According to HSE06, interstitial O near the interface of orthorhombic HfO2(100) on amorphous SiO2 (0.1 Å into the orthorhombic HfO2 from interface 1, bonded to 4 Hf at charge +1, bonded to 3 Hf at charge -2) (remark: one site in one model; the defect moves or rebonds away from this site; this method missed its lab check) has a Fermi contact coupling of 17O at the atom carrying the most spin, charge state +1 of -47.9 MHz.